CrCoPt2 in P4/mmm
functional: HISS
remark: doubtful: the cell isn't fully relaxed
mean density of states in a window of roughly ±0.2 eV centred on E_F: 0.451 states/eV per atom
degree of spin polarisation around E_F: 19.98 %
maximum local spin moment: 3.641 Bohr magnetons

HfCdZn in #129, using the HfAgZn cell parameters
functional: GGA-PBEsol
phonon contribution to the basal-plane electrical resistivity at 300 K: 37.92 micro-ohm cm
phonon-limited resistivity along the c axis at 300 K: 60.81 micro-ohm cm
electron-phonon interaction constant lambda: 0.863
mean free path of electrons at 300 K: 4.076 nm

YIr2Ga2 in I4/mmm
functional: AM05+U
mean density of states in a window of roughly ±0.2 eV centred on E_F: 0.473 states/eV per atom

MoN2F4 in P-1
functional: PBEsol+SOC
total magnetic moment per atom: 0.28 Bohr magnetons per atom

MoTeS4 in P2/m, +1% biaxial strain in the (100) plane
functional: r2SCAN+rVV10
a: 6.123 Å
lattice parameter b: 3.693 Å
lattice constant c: 6.484 Å
mass density: 4.243 g/cm³
mean nearest-neighbour distance: 2.495 Å
shortest Te–X distance (X in the first shell): 2.593 Å

Cs₂PdH₄ in #136, +1.2% uniaxial strain parallel to [001]
functional: optPBE-vdW
calculated minimum direct energy gap: 2.805 eV

YAgNi in #74
functional: MACE-MPA-0 (machine-learned potential)
formation energy per atom: -0.22 eV/atom

Ba₂EuCaMg₂ in #139
functional: r2SCAN meta-GGA
remark: not the ground state
total magnetic moment per atom: 1.29 Bohr magnetons per atom